First-principles data

* cubic SrHfO3: SevenNet-0 (machine-learned potential) G_VRH 96.44 GPa, E_Hill 242.8 GPa, elastic stiffness c11 337.0 GPa, elastic stiffness c12 83.21 GPa, elastic stiffness c44 80.17 GPa, Hill-averaged Poisson ratio 0.259 [lab value: SrHfO3 (orthorhombic perovskite, Pnma): shear modulus 87.9 GPa (ceramic, 298 K, 91% dense, ultrasonic pulse-echo); SrHfO3 (perovskite, Pnma): Young's modulus 220 GPa (polycrystal, 91% dense)]
* NiFe2 [C2/m]: PET-OMat-S (machine-learned potential) (remark: doubtful: it relaxed to a cell whose proportions differ from the given one's by over 8%) G_VRH 46.26 GPa, E_Hill 126.5 GPa, highest zone-center phonon frequency of the computed cell 296.6 cm⁻¹, Hill-averaged Poisson ratio 0.368, longitudinal wave speed cL in a polycrystal 5.194 km/s, aggregate shear-wave velocity VS 2.375 km/s
* Mg4ZrHfO8 [C2/m]: SevenNet-l3i5 (machine-learned potential) G_VRH 60.80 GPa, E_Hill 157.2 GPa, Hill-averaged Poisson ratio 0.293, longitudinal wave speed cL in a polycrystal 6.553 km/s, aggregate shear-wave velocity VS 3.546 km/s, θD from the mean sound velocity 512.6 K
* TaWCr2P4 [Amm2]: PET-OMat-S (machine-learned potential) G_VRH 111.8 GPa, E_Hill 282.3 GPa, Hill-averaged Poisson ratio 0.262, longitudinal wave speed cL in a polycrystal 6.243 km/s, aggregate shear-wave velocity VS 3.543 km/s, θD from the mean sound velocity 488.8 K